Computed values

With MACE-MPA-0 (machine-learned potential), we obtain for LaBiPbSnO$_6$ (space group R3, #146) (remark: doubtful: the cell and its end members may not have kept one structure) a mixing energy relative to La$_2$PbSnO$_6$ and Bi$_2$PbSnO$_6$ in the R3 structure of -5.609 meV per atom.